First-principles data

1. bare α-Al2O3(0001), surface Al atom (bonded to 5 O; 1.5 Å below the adsorbate-free surface's top heavy atom) beside intact adsorbed BCl3, coverage 0.73 per nm²: PBEsol ΔSCF on r²SCAN+rVV10 geometries (remark: its lab check passed, but had no case like this; at best metastable, as a reacted form is lower; a bond of the surface opens) Al 2p3/2 CLS relative to the substrate component 0.31 eV
2. hafnium tritelluride (space group P2₁/m), r2SCAN-optimized geometry with lattice parameters b < a < c: r²SCAN + SOC + Boltzmann transport with a constant mean free path (remark: the same calculation in r2SCAN missed its lab check; without dispersion, so weakly bound layers or chains may lie too far apart; so anisotropic that a polycrystal's value can lie far from the mean; numerically unsure, as it hardly conducts in one direction) ordinary Hall effect (OHE) coefficient averaged over orientations at 295 K (weak field, negative for electrons) -2.35 ×10⁻¹⁰ m³/C
3. aqueous conversion of C10H14N2O8²⁻ (singlet, protonated at amine N ×2) to C10H14N2O8²⁻ (singlet, closed by a hydrogen bond from an acidic OH to another of its oxygens, protonated at amine N and carboxyl O), ligand, in any protonation state: ethylenediaminetetraacetate: ωB97M-V/SMD//B3LYP-D4 with no outer waters (remark: not checked against measurements) standard-state Gibbs free energy change (25 °C) 8.8 kJ mol⁻¹
4. T-phase (P4mm) PbTiO₃ (001) layer between two grounded Pt (001) contacts, 17 cation planes thick, ending in PbO, fcc Pt strained to fit the film, abrupt single-domain model, with La in place of all the outermost cations at its top interface: PBEsol with a finer k-mesh on r²SCAN+rVV10 geometries (remark: not checked against measurements) energy difference between polarization states (up minus down) 0.69 J/m2
5. hydroxyl-covered monoclinic HfO₂(-111) with OH densities of 2.3 nm⁻² (terminal) and 2.3 nm⁻² (bridging), O atom (in H2HfO2; bonded to H and Hf) of the adsorbed product of the step O-H* + O-Hf(OH)3* → (O)2Hf(OH)2* + H2O (earlier: HfCl4 binds at O-H and loses Cl as HCl, then H2O replaces the grafted group's Cl with OH, releasing HCl (three times)), adsorbate coverage of 0.76 per nm²: r²SCAN on r²SCAN+rVV10 geometries (remark: the product may have lower forms) ground-state partial charge on O from Bader analysis -1.30 e, final-state partial charge on O from Bader analysis, including the charge of the core hole -0.74 e, Bader electrons gained by the adsorbate upon core-hole creation (overestimates the charge transfer) 0.26
6. the gas-phase dissociative ionization e⁻ + Mg(OH) → Mg⁺ + OH + 2 e⁻: ωB97M-V//ωB97X-D3(BJ) (remark: not checked against measurements) thermochemical threshold Eth(0 K) 10.54 eV
7. amorphous Si₃N₄ surface with 4.3 NH₂ nm⁻² and 4.3 NH nm⁻², (ethylcyclopentadienyl)(pyrrolyl)ruthenium adsorbed on a full inhibitor layer of acetylacetone (enol) (bound by Hacac + NH2* → C5H7O2* + NH3; 3.4 per nm²), less one molecule per cell,, A = 1.16 nm² per cell: r²SCAN+rVV10 (remark: not checked against measurements; one patch of a glass that a learned potential made; the slab has a lower form) molecular E_ads, negative for exothermic adsorption -0.87 eV
8. the gas-phase ion-pair formation e⁻ + GaMe2(iBu) → GaMe2⁻ + iBu⁺ (rearranged) + e⁻: r²SCAN-D4//ωB97X-D3(BJ) (remark: not checked against measurements) thermochemical threshold Eth(0 K) 8.42 eV